We ran DFT-LDA on the (110) facet of tetragonal ordered InAs0.5Sb0.5 in I-42d (13.4 Å slab) (remark: doubtful: it includes the strain energy of another functional's geometry) and found that its surface energy γ is 0.57 J m⁻².

When the (001) facet of orthorhombic TaNb5Mo6 in Immm (20.3 Å slab) is calculated with rev-vdW-DF2, the density of electronic states g(E) within roughly 0.2 eV on either side of the Fermi level is 0.723 states/eV per atom.

When monoclinic ordered Ta0.5Nb1.5Co3Cu in Cm is calculated with DFT (r2SCAN), the density of electronic states g(E) within roughly 0.4 eV on either side of the Fermi level is 1.201 states/eV per atom.

We ran mBEEF on a neutral N monovacancy (next to 6 Hf) in rhombohedral Hf6TiN7 in R-3 (calculated in a cell of 28 atoms) and found that its density of electronic states g(E) within roughly 0.4 eV on either side of the Fermi level is 0.347 states/eV per atom.